1. wet-etch step in which aqueous F⁻ breaks the Si-Cl bond of Si(SiH3)3-Cl (a model cluster for silicon previously etched with a halogen), 2 extra explicit H2O, [etchant] = 1 M, associative pathway: r2SCAN-D4/SMD//B3LYP-D4 (remark: this method missed its lab check; no saddle was found, so a constrained structure stands in for it; in ωB97M-V/SMD it lies below a neighboring minimum, so is no barrier from that side) Gibbs energy of the first transition state relative to the separated reactants (Si-F forms, 25 °C) 23.6 kJ/mol
2. Si-C cleavage by OH⁻(aq) in SiF3-CH2SiH3 (cluster model for SiC or SiCO), 3 extra explicit H2O, [etchant] = 1 M, associative pathway: ωB97M-V/C-PCM//B3LYP-D4 (remark: this method missed its lab check; no saddle was found, so a constrained structure stands in for it) Gibbs energy of the first transition state relative to the separated reactants (Si-O forms and H transfer, 25 °C) 39.9 kJ/mol
3. reaction of the OH⁻ anion with In(OH)2(H2O)–SbH2 (model compound for InSb) that cleaves the In–Sb linkage in water, 1 M etchant, +3 explicit H2O, hydrolytic cleavage: LC-ωPBE-D3(BJ)/SMD//B3LYP-D4 (remark: this method missed its lab check; no saddle was found, so a constrained structure stands in for it; includes the metal's uptake of water; the metal may hold too few waters) Gibbs energy of the first transition state relative to the separated reactants (In-O forms and In-Sb breaks, 25 °C) 66.8 kJ/mol
4. reaction of water with Si(OH)3-OGe(OH)3 (SiGe oxide cluster model) that breaks the Si–O bond in aqueous solution, extra explicit H2O: 3, medium: pure water, mechanism: associative: ωB97M-V/SMD//B3LYP-D4 (remark: this method missed its lab check; in ωB97M-V/SMD it lies below a neighboring minimum, so is no barrier from that side) Gibbs energy of the first transition state relative to the separated reactants (Si-O forms, 25 °C) 48.5 kJ/mol, Gibbs energy of the third transition state relative to the separated reactants (H transfer, 25 °C) 65.7 kJ/mol, Gibbs energy of the fourth transition state relative to the separated reactants (Si-O breaks, 25 °C) 57.7 kJ/mol
5. Si-Br cleavage reaction between the HF2⁻ anion and halogen-etched silicon in aqueous media (cluster model: SiH2(SiH3)-Br), 3 extra explicit H2O, [etchant] = 1 M, associative pathway: ωB97M-V/C-PCM//B3LYP-D4 (remark: this method missed its lab check; no saddle was found, so a constrained structure stands in for it; in ωB97M-V/SMD it lies below a neighboring minimum, so is no barrier from that side) Gibbs energy of the first transition state relative to the separated reactants (Si-F forms, 25 °C) 34.1 kJ/mol
6. Ge–Si bond cleavage in GeH(SiH3)(OH)-SiH3 (a cluster model of SiGe) by F⁻ in aqueous solution, direct mechanism with no adduct intermediate, 3 additional explicit waters, etchant concentration 1 mol/L: r2SCAN-D4/SMD//B3LYP-D4 (remark: this method missed its lab check; no saddle was found, so a constrained structure stands in for it) Gibbs energy of the first transition state relative to the separated reactants (Ge-F forms and Ge-Si breaks, 25 °C) 134.8 kJ/mol
7. Si-F cleavage reaction between the OH⁻ anion and halogen-etched silicon in aqueous media (cluster model: Si(SiH3)3-F), no further explicit waters, etchant at 1 mol/L, associative path: PBE0-D3(BJ)/SMD//B3LYP-D4 (remark: this method missed its lab check; no saddle was found, so a constrained structure stands in for it; with so few waters the separated reactants lie too high, so the etchant seems too reactive) Gibbs energy of the first transition state relative to the separated reactants (Si-O forms, 25 °C) 23.3 kJ/mol
8. the aqueous cleavage of the Si-Si bond of Si(OH)F2-SiH3 (a cluster model of silicon) by F⁻, 3 further explicit waters, etchant at 1 mol/L, associative path: PBE0-D3(BJ)/SMD//B3LYP-D4 (remark: this method missed its lab check; in ωB97M-V/SMD it lies below a neighboring minimum, so is no barrier from that side) Gibbs energy of the first transition state relative to the separated reactants (Si-F forms, 25 °C) 18.4 kJ/mol
9. the aqueous cleavage of the Si-Cl bond of SiCl3-Cl by F⁻, 3 further explicit waters, etchant at 1 mol/L, associative path: PBE0-D3(BJ)/SMD//B3LYP-D4 (remark: this method missed its lab check; in ωB97M-V/SMD it lies below a neighboring minimum, so is no barrier from that side) Gibbs energy of the first transition state relative to the separated reactants (Si-F forms, 25 °C) 46.3 kJ/mol
10. the aqueous cleavage of the Si-O bond of Si(OH)2F-OSi(OH)3 (a cluster model of SiO2) by H2SO4, 3 further explicit waters, etchant at 1 mol/L, its parts already together, associative path: LC-ωPBE-D3(BJ)/SMD//B3LYP-D4 (remark: this method missed its lab check; in ωB97M-V/SMD it lies below a neighboring minimum, so is no barrier from that side) Gibbs energy of the first transition state relative to the separated reactants (Si-O forms and H transfer, 25 °C) 39.3 kJ/mol
11. cleavage of the Ge–H bond in the Ge(GeH3)2(SiH3)–H cluster model of SiGe by OH⁻ in aqueous solution, direct mechanism with no adduct intermediate, 3 additional explicit waters, etchant concentration 1 mol/L: ωB97M-V/SMD//B3LYP-D4 (remark: this method missed its lab check; no saddle was found, so a constrained structure stands in for it) Gibbs energy of the first transition state relative to the separated reactants (Ge-O forms and Ge-H breaks, 25 °C) 122.6 kJ/mol
12. Ge–Ge bond scission by HF2⁻ in water for the germanium model cluster Ge(GeH3)2F–GeH3, 3 extra explicit H2O, [etchant] = 1 M, associative pathway: LC-ωPBE-D3(BJ)/SMD//B3LYP-D4 (remark: this method missed its lab check; no saddle was found, so a constrained structure stands in for it) Gibbs energy of the first transition state relative to the separated reactants (Ge-F forms, 25 °C) 46.3 kJ/mol
13. the aqueous cleavage of the Ge-Ge bond of Ge(GeH3)2(OH)-GeH3 (a cluster model of germanium) by F⁻, 3 further explicit waters, etchant at 1 mol/L, direct path with no adduct: ωB97M-V/C-PCM//B3LYP-D4 (remark: this method missed its lab check; no saddle was found, so a constrained structure stands in for it) Gibbs energy of the first transition state relative to the separated reactants (Ge-F forms and Ge-Ge breaks, 25 °C) 105.1 kJ/mol
14. aqueous cleavage of the Si-H bond of Si(SiH3)(CH3)(OH)-H (a cluster model of silicon with carbon) by water, extra explicit H2O: 3, medium: pure water, mechanism: associative: r2SCAN-D4/SMD//B3LYP-D4 (remark: this method missed its lab check; in ωB97M-V/SMD it lies below a neighboring minimum, so is no barrier from that side) Gibbs energy of the first transition state relative to the separated reactants (Si-O forms and H transfer, 25 °C) 91.0 kJ/mol
15. the aqueous cleavage of the Ge-O bond of GeH2(GeH3)-OH (a cluster model of germanium) by HF with H3O⁺, 3 further explicit waters, etchant at 1 mol/L, its parts already together, associative path: ωB97M-V/SMD//B3LYP-D4 (remark: this method missed its lab check; in ωB97M-V/SMD it lies below a neighboring minimum, so is no barrier from that side) Gibbs energy of the first transition state relative to the separated reactants (Ge-F forms and H transfer, 25 °C) 8.6 kJ/mol
16. Si–N bond cleavage in Si(NHSiH3)2(NH2)-NHSiH3 (silicon nitride cluster model) via acid hydrolysis with aqueous H3O⁺, 3 extra explicit H2O, [etchant] = 1 M, associative pathway: PBE0-D3(BJ)/SMD//B3LYP-D4 (remark: this method missed its lab check; no saddle was found, so a constrained structure stands in for it) Gibbs energy of the first transition state relative to the separated reactants (Si-O forms, 25 °C) 17.4 kJ/mol